Relaxed structures from a DFT study of CHF3 adsorbed on bare hexagonal La2O3(0001)

They can include metastable forms and reference structures, such as a clean host or a free molecule. Learned potentials proposed many of the starting structures, and made any amorphous part.

A slab (CF3HLa36O54), relaxed in r2SCAN+rVV10 with the first 45 atoms held:
95
Lattice="11.7859 0 0 -5.893 10.2069 0 0 0 27" pbc="T T F"
O 1.963 1.134 5
O 5.891 1.134 5
O 9.82 1.134 5
O -0.001 4.536 5
O 3.927 4.536 5
O 7.856 4.536 5
O -1.966 7.938 5
O 1.963 7.938 5
O 5.891 7.938 5
La -0.001 2.267 5.603
La 3.928 2.267 5.603
La 7.856 2.267 5.603
La -1.965 5.67 5.603
La 1.963 5.67 5.603
La 5.892 5.67 5.603
La -3.93 9.072 5.603
La -0.001 9.072 5.603
La 3.928 9.072 5.603
O 3.926 0 7.106
O 7.855 0 7.106
O 11.784 0 7.106
O 1.962 3.402 7.106
O 5.891 3.402 7.106
O 9.819 3.402 7.106
O -0.002 6.805 7.106
O 3.926 6.805 7.106
O 7.855 6.805 7.106
La 1.96 1.131 8.585
La 5.888 1.131 8.585
La 9.817 1.131 8.585
La -0.005 4.533 8.585
La 3.924 4.533 8.585
La 7.853 4.533 8.585
La -1.969 7.936 8.585
La 1.96 7.936 8.585
La 5.888 7.936 8.585
O -0.004 2.265 9.241
O 3.924 2.265 9.241
O 7.853 2.265 9.241
O -1.968 5.668 9.241
O 1.96 5.668 9.241
O 5.889 5.668 9.241
O -3.933 9.07 9.241
O -0.004 9.07 9.241
O 3.924 9.07 9.241
O 1.959 1.126 11.024
O 5.888 1.134 11.032
O 9.817 1.128 11.02
O -0.004 4.54 11.038
O 3.922 4.535 11.03
O 7.856 4.535 11.03
O -1.97 7.933 11.023
O 1.961 7.933 11.022
O 5.889 7.938 11.021
La -0.006 2.263 11.682
La 3.917 2.264 11.677
La 7.86 2.265 11.677
La -1.971 5.673 11.688
La 1.963 5.673 11.686
La 5.89 5.674 11.681
La -3.933 9.065 11.685
La -0.004 9.065 11.682
La 3.923 9.067 11.684
O 1.957 3.375 13.155
O 5.889 3.405 13.166
O 9.82 3.377 13.153
O 0.002 6.842 13.17
O 3.936 6.813 13.157
O 7.842 6.808 13.155
O -1.967 10.197 13.165
O 1.963 10.197 13.162
O 5.88 10.203 13.166
La 5.89 1.147 14.628
La 1.96 1.131 14.664
La 9.816 1.127 14.666
La -0.002 4.52 14.654
La 3.934 4.528 14.656
La 7.849 4.531 14.656
La -1.968 7.941 14.689
La 1.953 7.933 14.682
La 5.883 7.935 14.668
O -1.967 5.654 15.22
O 1.968 5.652 15.223
O -0.005 2.263 15.273
O 3.926 2.263 15.268
O 7.852 2.265 15.266
O 5.89 5.667 15.269
O -3.935 9.07 15.266
O 0.001 9.109 15.304
O 3.916 9.066 15.281
F 0.679 7.278 17.56
F -1.445 7.756 17.555
H -0.014 9.153 17.697
C -0.238 8.143 18.03
F -0.273 8.029 19.357
